DFT results

According to DFT-r2SCAN, Fe7PtN2 (space group Fm-3m) has a cell volume per atom of 11.2 Å³/atom.